Simulation summary

| Compound | Case | Theory | Remark | Result |
|---|---|---|---|---|
| Si(111), with one H on each top Si atom | etch step H2O2(g) → H2O (near the surface, with no covalent bond to it) + O (on a further Si and a further H), with the surface's Si-H parted (the first reaction of H2O2 near the Si-Si back bond of (*Si)Si(OH)3; once the site has reacted with 2 H2O), 1.15 nm² cell | rev-vdW-DF2//r2SCAN+rVV10 | r2SCAN+rVV10 missed its lab check on barriers; another bond may react more easily | activation energy from the adsorbed state 0.51 eV; energy of the transition state with respect to the infinitely separated reactants -0.08 eV; backward barrier 4.58 eV |
| Si0.5Ge0.5(100)-(2×1), with one H on each dimer atom | reaction Si-H* + AsH3 → Si-AsH2* + H2, 1.22 nm² cell | optB88-vdW//r2SCAN+rVV10 | r2SCAN+rVV10 missed its lab check on barriers; one random arrangement of the alloy | activation barrier from the adsorbed state 1.95 eV; energy of the transition state with respect to the separated reactants 1.68 eV |
| dried amorphous SiO2, with strained, exposed Si and 1.4 free OH per nm² | reaction SiH3Me → SiCH5* + H* (SiH3Me = methylsilane), 1.45 nm² cell | r2SCAN+rVV10 | this method missed its lab check on barriers; one patch of a glass that a learned potential made; the slab has a lower form | activation barrier from the adsorbed state 0.37 eV; energy of the transition state with respect to the separated reactants -0.04 eV |
| bare Ru(0001) | reaction Ru(C6H6)(chd) → Ru(chd)* + C6H6* (Ru(C6H6)(chd) = (benzene)(1,3-cyclohexadiene)ruthenium), 1.01 nm² cell | rev-vdW-DF2//r2SCAN+rVV10 | r2SCAN+rVV10 missed its lab check on barriers; a higher saddle may lie on the way; crowded by its periodic images; the adsorbed molecule has a nearly broken bond; the saddle covers only part of the step | activation barrier from the adsorbed state 0.87 eV |
| Ge(100)-(2×1) surface with every surface dimer terminated by one Cl per atom | etch step H(g) → H (on its neighbour Ge), with the surface's Ge-Ge parted (the first reaction of H• near the Ge-Ge back bond of (*Ge)2(*GeCl)GeCl), 1.28 nm² cell | RPBE//r2SCAN+rVV10 | r2SCAN+rVV10 missed its lab check on barriers; a lower path may exist; another bond may react more easily; semilocal DFT tends to lower or remove radicals' barriers; the saddle may be that of another motion | activation energy from the adsorbed state 0.06 eV; E_TS − E_separated reactants 0.14 eV; barrier height for the reverse reaction 1.06 eV; max_(i<j) (E_j − E_i) along the reaction path 0.14 eV |
| bare TiN(100) surface | reaction ZrCl4 → ZrCl3* + Cl* at a full inhibitor layer of butanethiol (bound by BuSH → C4H9S* + ½ H2; 5.6 per nm²), less one molecule per cell,, 1.78 nm² cell | optB88-vdW//r2SCAN+rVV10 | not checked against measurements; an unconfirmed saddle; its electronic state is in doubt; the inhibitors move aside, over an unknown barrier; the reference layer relaxed to a lower form | activation barrier from the adsorbed state 1.30 eV |
| β-phase Si3N4(0001) with mixed surface termination, 6.0 NH2 plus 6.0 NH per nm² | etch step (*N)2(*NH)Si(NH2) + HF(g) → (*N)(*NH)SiF(NH2) + *NH (HF breaking the Si-N back bond (to *N)), 1.50 nm² cell | RPBE//r2SCAN+rVV10 | r2SCAN+rVV10 missed its lab check on barriers; a higher saddle may lie on the way | activation energy from the adsorbed state 2.31 eV; E_TS − E_separated reactants 1.81 eV |
| amorphous HfO2 with 6.7 OH per nm² | reaction Hf(NEtMe)4 → HfC12H32N4(H)* (in which the surface's O-H bond parts, with what it took from the surface in brackets; Hf(NEtMe)4 = tetrakis(ethylmethylamido)hafnium) at a full inhibitor layer of acetylacetone (enol) (bound by Hacac + OH* → C5H7O2* + H2O; 3.3 per nm²), 1.19 nm² cell | ωB97M-V//r2SCAN+rVV10 | not checked against measurements; crowded by its periodic images; one patch of a glass that a learned potential made | activation barrier from the adsorbed state 1.33 eV |
| OH-terminated α-Al2O3(0001) with a bridging-OH coverage of 15.3 per nm² | reaction O-H* + O-SiMe2(NMe2)* → (O)2SiMe2* + HNMe2 (later ligand exchange; following O-H* + SiMe2(NMe2)2 → O-SiMe2(NMe2)* + HNMe2; the grafted Si is bonded to one O of the surface), 1.37 nm² cell | rev-vdW-DF2//r2SCAN+rVV10 | r2SCAN+rVV10 missed its lab check on barriers | barrier height 0.92 eV; activation energy of the reverse reaction starting from the adsorbed products 0.85 eV |
| amorphous Ta2O5 | reaction Ta-O + NH3 → Ta-NH2 + H-O of one molecule with one Ta-O bond, at the bond with the lowest transition state found | r2SCAN+rVV10 | barely checked against measurements; a learned potential made the glass; probably about 0.2 eV too low, to judge by coupled cluster on molecules; the search is unsure in glasses with a metal; the attacked bond doesn't fully break; a higher saddle may lie on the way | transition-state energy above the molecule's lowest state beside the bond 0.74 eV |